Simulation summary

## corundum V2O3, (0001) surface plane, 4.7-Å-thick slab
MACE-MPA-0 (machine-learned potential) results
surface energy: 1.27 J/m²

## Zr2S3Te, sheet
PBEsol results
remark: doubtful
N(E) within ~0.4 eV of E_F: 0.153 states/eV per atom

## ordered Sc0.5Al0.5N (R3m, rhombohedral), V_Sc^× center, 28-atom supercell
SCAN results
M_tot per cell: 3 μB
highest spin magnetic moment among all atomic sites: 0.564 μB

## K2ReICl5 (I4mm, tetragonal)
r2SCAN results
calculated band gap: 1.70 eV

## Hf2Se3S, sheet
WC results
remark: doubtful: it includes the strain energy of another functional's geometry
enthalpy of mixing from the two-dimensional end members HfSe2 and HfS2 of the same structure type: 1.419 meV per atom

## CuGaSSe (Cc, monoclinic), (0 1 0) surface plane, 11.7-Å-thick slab
PBE results
average nearest-neighbor distance ⟨d_NN⟩: 2.310 angstrom
distance between the top and bottom atomic planes of the slab: 10.35 angstrom
minimum atomic pair distance r_min: 2.201 angstrom

## NbWS2Te2 (P-6m2, hexagonal), Ga_W center, 1/4 substitution
SevenNet-0 (machine-learned potential) results
remark: doubtful: it includes the strain energy of another functional's geometry
substitution energy E_sub: 0.73 eV

## dhcp Al
LDA results
N(E) within ~0.2 eV of E_F: 0.415 states/eV per atom
average band velocity magnitude at E_F: 13.05 10⁵ m/s

## scheelite-type ZrGeO4, V_Ge^× center, relative to the pure elements, supercell of 24 atoms
MACE-MPA-0+D3(BJ) (machine-learned potential) results
defect formation enthalpy ΔH_f: 10.75 eV

## spinel Sn3N4 (Fd-3m, cubic), N_i^× center, 28-atom supercell
PBEsol results
remark: doubtful
M_tot per cell: 0.221 μB
highest spin magnetic moment among all atomic sites: 0.062 μB

## MgBe2As2 (P-3m1, trigonal), (11-20) surface plane, 15.1-Å-thick slab
r2SCAN results
surface energy: 0.77 J/m²

## Al2B3N5 (R3m), Si substituting for B (site 1 of 3), 1 in 12
PBE results
remark: doubtful: it includes the strain energy of another functional's geometry
substitution energy E_sub: 1.54 eV

## Sb2Se2Te (R3m, rhombohedral), 2D form, 1-layer slab
PBE+D3(BJ) results
energy of cleavage: 0.46 J/m²

## Al4HfZrC5 (R3m, rhombohedral), Sn_Al center (site 1 of 4), 1/12 substitution
rev-vdW-DF2 results
N(E) within ~0.4 eV of E_F: 0.095 states/eV per atom

## W2MoSi6 (I4/mmm, tetragonal), (1 1 0) surface plane, 4.5-Å-thick slab
PBEsol results
N(E) within ~0.2 eV of E_F: 0.691 states/eV per atom

## InAl2P3 (Imm2, orthorhombic), V_P^× center (next to 3 Al and 1 In), 30-atom supercell
r2SCAN+rVV10 results
M_tot per cell: 1 μB
highest spin magnetic moment among all atomic sites: 0.064 μB